| crystal | symmetry | case | method | result |
|---|---|---|---|---|
| W2MoS5Se | Cm | -1% uniaxial strain along [010] | PBE+D3(BJ) | longest W–neighbour distance in the first coordination sphere 2.523 Å; average strain perpendicular to the loading direction 0.206 % |
| monoclinic zinc tungstate | - | +0.5% biaxial strain in the (001) plane | DFT-PBE | longest W–neighbour distance in the first coordination sphere 2.157 Å; lattice strain Δd/d_0 of the (001) planes -0.397 % |
| TaWN2 | Pmm2 | +1% biaxial strain in the (010) plane | DFT-PBEsol | longest W–neighbour distance in the first coordination sphere 2.218 Å; lattice strain Δd/d_0 of the (010) planes -0.559 % |
| WGeSi | Cm | -0.8% uniaxial strain along [001] | DFT-PBEsol | longest W–neighbour distance in the first coordination sphere 2.706 Å; average strain perpendicular to the loading direction 0.153 % |
| WMo3Te8 | Pm | at 2 GPa | PBE+D3(BJ) | longest W–neighbour distance in the first coordination sphere 2.851 Å; change in cell volume -3.435 % |
| ordered W0.75Mo0.25Se2 | Pmm2 | +2.4% uniaxial strain along [010] | PBE+D3(BJ) | longest W–neighbour distance in the first coordination sphere 2.536 Å; average strain perpendicular to the loading direction -0.104 % |
| ordered NbW0.5Mo0.5 | P2/m | -2.4% biaxial strain in the (100) plane | DFT (LDA) | longest W–neighbour distance in the first coordination sphere 2.840 Å; lattice strain Δd/d_0 of the (100) planes 3.363 % |
| WMo6C7 | Cm | +2% biaxial strain in the (100) plane | DFT-PBE | longest W–neighbour distance in the first coordination sphere 2.243 Å; lattice strain Δd/d_0 of the (100) planes -1.018 % |
| VWO5 | Pmn2_1 | -1.2% biaxial strain in the (001) plane | DFT-r2SCAN | longest W–neighbour distance in the first coordination sphere 2.100 Å; lattice strain Δd/d_0 of the (001) planes 0.893 % |
| WMo2N3 | C2/m | +1% biaxial strain in the (001) plane | DFT-PBEsol | longest W–neighbour distance in the first coordination sphere 2.170 Å; lattice strain Δd/d_0 of the (001) planes -0.587 % |
| WTe2 | Pmn21 | +2% uniaxial strain along [010] | r2SCAN+D3(BJ) | longest W–neighbour distance in the first coordination sphere 2.875 Å; average strain perpendicular to the loading direction -0.582 % |
| ordered W0.5Mo0.5N | Pmm2 | -0.75% uniaxial strain along [100] | DFT-r2SCAN | longest W–neighbour distance in the first coordination sphere 2.189 Å; average strain perpendicular to the loading direction 0.179 % |